Q: What does r²SCAN ΔSCF on r²SCAN+rVV10 geometries give for a surface Al atom (bonded to 3 O and H; 0.3 Å above the adsorbate-free surface's top heavy atom; one of 2 alike) beside reacted SiH4 (split into SiH3 (on Al and O) and H (on Al)) on bare α-Al2O3(0001) (coverage 0.73 per nm²) (remark: its lab check passed, but had no case like this; other products may be lower)?
A: The binding energy offset of the aluminum 2p3/2 photoemission peak from the substrate's own peak is -0.03 eV, the Al 2p3/2 XPS shift due to initial-state effects, measured from the substrate's own peak is -0.26 eV and the screening component of the substrate-referenced aluminum 2p3/2 binding-energy shift is 0.23 eV.

Q: What does r²SCAN ΔSCF on r²SCAN+rVV10 geometries give for a surface Al atom (bonded to 6 Ru and 4 Al, and to Cl of the adsorbate; level with the adsorbate-free surface's top heavy atom) beside reacted TiCl4 (split into Cl3Ti (on Al and Ru) and Cl (on Al and Ru)) on bare RuAl(110) (coverage 1.00 per nm²) (remark: its lab check passed, but had no case like this; other products may be lower)?
A: The binding energy offset of the aluminum 2p3/2 photoemission peak from the substrate's own peak is 0.80 eV, the Al 2p3/2 XPS shift due to initial-state effects, measured from the substrate's own peak is 0.92 eV and the screening component of the substrate-referenced aluminum 2p3/2 binding-energy shift is -0.12 eV.

Q: What does r²SCAN ΔSCF on r²SCAN+rVV10 geometries give for a surface Al atom (bonded to 3 N, and to F of the adsorbate; 0.2 Å above the adsorbate-free surface's top heavy atom) beside reacted NF3 (split into N (on N) and 3 × F (on Al)) on AlN(10-10) (clean surface) (adsorbed at an areal density of 1.08/nm²) (remark: its lab check passed, but had no case like this; other products may be lower)?
A: The binding energy offset of the aluminum 2p3/2 photoemission peak from the substrate's own peak is -0.23 eV, the Al 2p3/2 XPS shift due to initial-state effects, measured from the substrate's own peak is -0.69 eV and the screening component of the substrate-referenced aluminum 2p3/2 binding-energy shift is 0.46 eV.